Calculated properties

Formula, Symmetry, Case, experiment, Method, Remark, Result
tetragonal GaAl2P3, I-4m2, P = 2 GPa, -, r²SCAN, -, V/N 20.0 Å3/atom
trigonal NaSrInF6, P312, P = 5 GPa, -, optB88-vdW, -, V/N 14.9 Å3/atom
cubic CsRbV2N4, F-43m, -, -, r²SCAN, -, linear birefringence (e-ray index minus o-ray index) 0.000
monoclinic SrH2CaO2BrCl, Cm, at the lattice parameters of SrH2PbO2BrCl, -, GW (G0W0@PBEsol), -, calculated electronic band gap 6.68 eV
rhombohedral Mg2BiSbO6, R-3, -, -, SevenNet-0 (machine-learned potential), -, C44 49.47 GPa; Poisson's ratio (Voigt–Reuss–Hill average) 0.284; longitudinal sound speed in the polycrystalline material 5.816 km/s; S-wave velocity of the polycrystalline material 3.195 km/s; θD from elastic constants 445.2 K
Ti3Ta2NbCu3Ru3, Cmm2, -, -, HSE06, without LO-TO splitting, highest optical phonon frequency at Γ 297 1/cm
tetragonal NbRu2Cu, P4/mmm, -, -, HSE06, -, lowest zone-centre optic mode frequency (negative when imaginary) 145.2 1/cm
Ga5P4As, Imm2, on the lattice of Al5P4As, "unstrained GaP0.8As0.2 (alloy, F-43m): band gap 2.06 eV (polycrystal, indirect, photovoltaic and luminescence)", HSE06, -, calculated electronic band gap 2.17 eV
Mo3Mn, Cmmm, -, -, vdW-DF-cx, -, V/N 14.5 Å3/atom
TiSnS2Se2, Pm, at 6 GPa, -, PBEsol+SOC, -, density of states within about 0.2 eV of the Fermi energy 0.261 states/eV per atom
rhombohedral RbAu3Si, R3m, "(11-20) biaxial strain, ε = +1%", -, N12, -, V/N 23.3 Å3/atom
1T-stannic selenide, P-3m1, P = 1 GPa, SnSe2 (P-3m1) at ambient pressure: band gap 1.02 eV, r2SCAN+rVV10+SOC, -, calculated electronic band gap 0.74 eV
TiCoGe, P-62m, "-3.6% uniaxial strain along [11-20], other dimensions held", -, PET-OMat-S (machine-learned potential), without LO-TO splitting, highest optical phonon frequency at Γ 328 1/cm
rhombohedral Sc2In2S, R-3m, [11-20] axis strained uniaxially by -1%, -, HSE06, -, calculated electronic band gap 0.00 eV
Ca2ZnO3, Immm, -, -, HSE06, without LO-TO splitting, highest optical phonon frequency at Γ 701 1/cm
tetragonal CaSr3S4, P4/mmm, -, -, PBEsol, without LO-TO splitting, highest optical phonon frequency at Γ 278 1/cm